a dielectric-dependent hybrid with spin–orbit coupling gives a LaScO$_{3}$/BaSnO$_{3}$ heterostructure, pseudomorphic on LaScO$_{3}$(001) a valence band offset E$_{v}$(LaScO$_{3}$) − E$_{v}$(BaSnO$_{3}$) of 0.527 eV, a computed energy gap of LaScO$_{3}$ of 6.168 eV and a computed energy gap of BaSnO$_{3}$ of 3.431 eV.

r2SCAN+rVV10 with HSE06 band edges gives Ama2 Sr2SnS4(100) on R-3m CaCN2(01-12) a valence band offset E$_{v}$(Sr$_{2}$SnS$_{4}$) − E$_{v}$(CaCN$_{2}$) of -0.54 eV and a conduction band offset E$_{c}$(Sr$_{2}$SnS$_{4}$) − E$_{c}$(CaCN$_{2}$) of -1.81 eV.

r2SCAN gives In segregated at the SiO$_{2}$/Si(111) interface on the Si site, graded interface model (at a coverage of 1.95 × 10¹⁴ atoms cm⁻²) (remark: energies inside the insulator are largely the cost of charging the slab; an idealized interface; this method failed its lab check) an E$_{rel}$ of an interstitial in the SiO$_{2}$ interior vs. the main interface site of 0.68 eV.

r2SCAN gives ZnSe(001) contacted by Sc$_{3}$Si$_{5}$ an interfacial energy per unit area (γ$_{int}$) of -0.19 J/m^2.

r2SCAN+rVV10 gives Cmcm ScSi(010) on Pm-3m PrMg(110) a work of interfacial separation of 1.62 J/m^2, a minimum distance across the interface d$_{min}$ of 3.05 Å and a contact potential difference of -0.89 eV.

r2SCAN+rVV10 gives P6$_{3}$/mmc Er(0001) on P6$_{3}$mc BeO(0001)A (remark: this method failed a lab check: work of separation) a work of interfacial separation of 2.31 J/m^2.

r2SCAN+rVV10 gives I-42d ZnSnP$_{2}$(100) on P-4m2 AlInAs$_{2}$(001) [zincblende (100)], coincidence cell 3 a closest atomic contact across the interface of 2.39 Å.

r2SCAN+rVV10 with HSE06 band edges gives Pnma IrGe(001)/F-43m BN(100) (remark: this method failed a lab check: a barrier's change between two metals on one substrate) an E$_{c}$ − E$_{F}$ at the interface of 3.90 eV and an E$_{F}$ − E$_{v}$ at the interface of 1.90 eV.

r2SCAN with HSE06 band edges gives 6H-SiC(0001) contacted by Ca$_{5}$Sb$_{3}$ (remark: this method failed its lab check) an E$_{c}$ − E$_{F}$ at the interface of 0.81 eV and an E$_{F}$ − E$_{v}$ at the interface of 2.10 eV.

r2SCAN+rVV10 gives Pbcn FeAl$_{3}$Si$_{2}$(001) on Pm-3m YB$_{6}$(110) a work of interfacial separation of 2.75 J/m^2, a minimum distance across the interface d$_{min}$ of 1.95 Å and a contact potential difference of -1.29 eV.

r2SCAN with HSE06 band edges gives a Ti$_{3}$Mo gate electrode on a-SiO$_{2}$ (remark: a learned potential made the glass; doubtful) an E$_{F}$ − E$_{v}$ at the interface of 5.372 eV.

r2SCAN+rVV10 with HSE06 band edges gives Pmc21 InGaN2(100) [wurtzite (11-20)] on P21/c Ca3WO6(001) a valence band offset E$_{v}$(InGaN$_{2}$) − E$_{v}$(Ca$_{3}$WO$_{6}$) of 2.53 eV and a conduction band offset E$_{c}$(InGaN$_{2}$) − E$_{c}$(Ca$_{3}$WO$_{6}$) of -0.49 eV.

r2SCAN+rVV10 gives Pm-3m HfIr$_{3}$(100) on Im-3m V(100) a work of interfacial separation of 6.22 J/m^2, a minimum distance across the interface d$_{min}$ of 2.40 Å and a contact potential difference of 1.29 eV.

r2SCAN with HSE06 band edges gives a crystalline MoW gate electrode on a-Al$_{2}$O$_{3}$ (remark: a learned potential made the glass; doubtful) an E$_{F}$ − E$_{v}$ at the interface of 4.10 eV.

HSE06 with spin–orbit coupling predicts that an AlAs$_{1-x}$P$_{x}$ (x = 0.6875)/Ge heterostructure, pseudomorphic on Ge(110) has a valence band offset E$_{v}$(AlAs$_{0.3125}$P$_{0.6875}$) − E$_{v}$(Ge) of -1.457 eV, a computed energy gap of AlAs$_{0.3125}$P$_{0.6875}$ of 1.987 eV and a computed energy gap of Ge of 0.716 eV.

r2SCAN+rVV10 gives P6$_{3}$/mmc Ti(10-10) on R32 Ni$_{3}$Se$_{2}$(10-11) a work of interfacial separation of 3.34 J/m^2, a minimum distance across the interface d$_{min}$ of 2.40 Å and a contact potential difference of -0.72 eV.